Computed values

Crystal  Space group  Case  Method  Remark  Energy of CH4's fragments side by side in RPBE [eV]
Sm2NiBi4  P-4m2  (001) surface  RPBE  on the Sm side of (001), nearest to Sm  1.24
(131)-oriented IrCu₄Zn surface  Cmmm  -  RPBE  -  0.23